| formula | functional | remark | result |
|---|---|---|---|
| one K atom on free-standing monolayer 1H-MoTe2 with O in place of one Te of the upper face | HSE06+rVV10 on r2SCAN+rVV10 geometries | not checked against measurements | barrier to pass through the sheet from where it lands (from above) 5.01 eV; barrier to pass through the sheet from where it lands (from below) 4.37 eV |
| single tin adatom on a suspended hexagonal SiO2 bilayer without defects | rev-vdW-DF2 on r2SCAN+rVV10 geometries | not checked against measurements | barrier to pass through the sheet from where it lands 1.73 eV |
| single antimony adatom on a suspended hexagonal SiO2 bilayer without defects | HSE06+rVV10 on r2SCAN+rVV10 geometries | not checked against measurements; the top is a crossing of two electronic states; assumes that the spin changes freely | barrier to pass through the sheet from where it lands 2.61 eV |
| one Pd atom on suspended single-layer 1H-MoS2 with one O substituting for S on the upper side | rev-vdW-DF2 on r2SCAN+rVV10 geometries | not checked against measurements; the top is a crossing of two electronic states | barrier to pass through the sheet from where it lands (from above) 5.11 eV; barrier to pass through the sheet from where it lands (from below) 5.35 eV |
| one Zn atom on suspended single-layer h-BN with a 21.8° tilt GB made of 5-7 rings, B-B bonded | r2SCAN+rVV10 | not checked against measurements | barrier to pass through the sheet from where it lands (from above) 4.84 eV; barrier to pass through the sheet from where it lands (from below) 4.82 eV |
| isolated Co atom on a suspended pristine 1T-PtSe2 monolayer | rev-vdW-DF2 on r2SCAN+rVV10 geometries | not checked against measurements | barrier to pass through the sheet from where it lands 0.72 eV; barrier to pass through the sheet from its deepest site 0.95 eV |
| one Mo atom on free-standing monolayer 1H-MoSe2 with a vacancy of one Mo and all its six Se neighbours | RPBE on r2SCAN+rVV10 geometries | not checked against measurements; the empty opening is metastable; leaving the opening costs more | barrier to pass through the sheet from where it lands 0.84 eV; barrier to pass through the sheet from its deepest site 0.89 eV |
| one Co atom on free-standing graphene with a single C vacancy, at 2% biaxial tension | rev-vdW-DF2 on r2SCAN+rVV10 geometries | not checked against measurements; leaving the opening costs more | barrier to pass through the sheet from where it lands 1.93 eV |
| single Au atom on free-standing graphene with a six-atom vacancy (one ring removed) whose 6 edge atoms are substituted by N | r2SCAN+rVV10 | not checked against measurements; the atom falls into the opening, which then holds it; leaving the opening costs more | barrier to pass through the sheet from where it lands 0.00 eV |
| single Sb atom on free-standing ML 1H-MoTe2 with one empty Te column | rev-vdW-DF2 on r2SCAN+rVV10 geometries | not checked against measurements; leaving the opening costs more | barrier to pass through the sheet from where it lands 0.41 eV |
| single Hf atom on free-standing graphene with a six-atom vacancy (one ring removed) whose 6 edge atoms are substituted by N | r2SCAN+rVV10 | not checked against measurements; the atom falls into the opening, which then holds it; leaving the opening costs more | barrier to pass through the sheet from where it lands 0.00 eV |
| W adatom on free-standing bicrystalline graphene with a pentagon-heptagon tilt boundary, θ = 21.8° | rev-vdW-DF2 on r2SCAN+rVV10 geometries | not checked against measurements; assumes that the spin changes freely | barrier to pass through the sheet from where it lands 2.43 eV |
| one Ga atom on suspended single-layer 1T-TiS2 with a closest-spaced pair of V_S, one per face | r2SCAN+rVV10 | not checked against measurements; the empty opening is metastable; assumes that the spin changes freely | barrier to pass through the sheet from where it lands 1.36 eV |
| one Na atom on free-standing monolayer 1H-MoS2 with two S vacancies, one in each face and as close as they can be, at 2% biaxial tension | HSE06+rVV10 on r2SCAN+rVV10 geometries | not checked against measurements | barrier to pass through the sheet from where it lands 4.01 eV |
| single Sr adatom on a free-standing h-BN monolayer containing a divacancy | r2SCAN+rVV10 | not checked against measurements; leaving the opening costs more | barrier to pass through the sheet from where it lands 3.75 eV |
| single Pt atom on Se-deficient freestanding monolayer 1H-WSe2, two neighbouring Se atoms removed from the top surface | RPBE on r2SCAN+rVV10 geometries | not checked against measurements; the path crosses beside the opening | barrier to pass through the sheet from where it lands (from above) 4.24 eV; barrier to pass through the sheet from where it lands (from below) 1.32 eV |
| one Cr atom on free-standing monolayer 1H-TaS2 with one S vacancy in the upper face | r2SCAN+rVV10 on rev-vdW-DF2 geometries | not checked against measurements; a trap on the path costs more to leave; assumes that the spin changes freely; noisy, as this method makes the sheet falsely magnetic | barrier to pass through the sheet from where it lands (from above) 2.56 eV; barrier to pass through the sheet from where it lands (from below) 2.94 eV |
| one Cu atom on free-standing monolayer 1T-TiS2 with one S vacancy in the upper face | rev-vdW-DF2 on r2SCAN+rVV10 geometries | not checked against measurements; assumes that the spin changes freely | barrier to pass through the sheet from where it lands (from above) 0.78 eV; barrier to pass through the sheet from where it lands (from below) 1.12 eV |
| isolated Sr atom on a suspended pristine 1T-PtS2 monolayer | RPBE on r2SCAN+rVV10 geometries | not checked against measurements; assumes that the spin changes freely | barrier to pass through the sheet from where it lands 3.54 eV; barrier to pass through the sheet from its deepest site 3.74 eV |
| one Mn atom on free-standing monolayer h-BN with a single B vacancy, at 2% biaxial tension | rev-vdW-DF2 on r2SCAN+rVV10 geometries | not checked against measurements | barrier to pass through the sheet from where it lands 0.55 eV |
| one Cr atom on unsupported monolayer hexagonal BN containing a Stone-Wales defect | r2SCAN+rVV10 | not checked against measurements; the atom heals the defect; a trap on the path costs more to leave; from below, a trap on the path costs more to leave; the highest hop lies on one face, not in the crossing | barrier to pass through the sheet from where it lands (from above) 0.48 eV; barrier to pass through the sheet from where it lands (from below) 0.57 eV |
| one Sn atom on free-standing monolayer h-BN with a six-atom hole (one ring) whose 6 rim atoms each carry one H | HSE06+rVV10 on r2SCAN+rVV10 geometries | not checked against measurements; assumes that the spin changes freely | barrier to pass through the sheet from where it lands 1.13 eV |
| single Co atom on defective monolayer h-BN (free-standing, single B vacancy) | HSE06+rVV10 on r2SCAN+rVV10 geometries | not checked against measurements; assumes that the spin changes freely; leaving the opening costs more | barrier to pass through the sheet from where it lands 0.95 eV |
| one Ta atom on a free-standing trigonal-prismatic (1H) TaS2 monolayer missing one S atom from its upper face | r2SCAN+rVV10 on rev-vdW-DF2 geometries | not checked against measurements; noisy, as this method makes the sheet falsely magnetic | barrier to pass through the sheet from where it lands (from above) 2.07 eV; barrier to pass through the sheet from where it lands (from below) 1.88 eV |